With r2SCAN, we obtain for RuScLaGe₂ [I4̄m2] an interband ε2 (3 eV) of 17 and an interband ε2 (5 eV) of 8.9. Calculations on Y4Mo4O11 [Pbam] with HSE06 yield a calculated band gap of 1.02 eV. Calculations on CuAmSe2 [P3m1] with r2SCAN yield an electrons per atom (filled shells, Cu 3d) of 9.7, a band centre from the Fermi level (filled shells, Cu 3d) of -2.16 eV, an electrons per atom (filled shells, Am 6d) of 2.0, an electrons per atom (filled shells, Am 5f) of 6.5, a band centre from the Fermi level (filled shells, Am 5f) of -0.67 eV and an electrons per atom (filled shells, Se 4p) of 4.5. Calculations on Ca₂Ge₂Bi [P4/mbm] with r²SCAN+rVV10 yield an interband ε2 (0.5 eV) of 27, an interband ε2 (0.75 eV) of 16, an interband ε2 (1 eV) of 17, an interband ε2 (1.25 eV) of 22, an interband ε2 (1.5 eV) of 28 and an interband ε2 (2 eV) of 25. With r²SCAN+rVV10, we obtain for YLa₂Te₄ [I4̄2d] a mean interband ε2 from 800 to 2500 nm of 5.3. With r²SCAN+U, we obtain for MoWMg₂O₆ [P2₁/c] a shear modulus of 87.0 GPa, a Young's modulus of 227 GPa, a Poisson ratio of 0.30, a density of 6.52 g/cm³, a hydrostatic bulk modulus of 191 GPa and a universal anisotropy index of 0.24. With r2SCAN, we obtain for Cu₄Zr₃Mg [I4/mmm] a colour CIELAB (L*) of 73, a colour CIELAB (a*) of 1, a colour CIELAB (b*) of 2 and a colour CIELAB (C*) of 2. With r2SCAN, we obtain for Ba3InSi [C2/m] a states at the Fermi level per eV per atom of its element (Ba 5d) of 0.43, a states at the Fermi level per eV per atom of its element (In 5s) of 0.028, a states at the Fermi level per eV per atom of its element (In 5p) of 0.80 and a states at the Fermi level per eV per atom of its element (Si 3p) of 0.21.